Simulation summary

Al₂AgBa₂ (C2/c) / r²SCAN / shear modulus 14.6 GPa / Young's modulus 38.0 GPa / Poisson ratio 0.30 / density 4.61 g/cm³ / hydrostatic bulk modulus 31.5 GPa / universal anisotropy index 2.6